Calculated properties

* Ag at the Σ5 (210)[001] symmetric tilt grain boundary in bcc W, substituting for W on the boundary plane, one solute atom per 0.90 nm²: r²SCAN (remark: this method missed its lab check) E_seg vs. substitutional solute in bulk W (E_seg < 0: segregation favored) -1.11 eV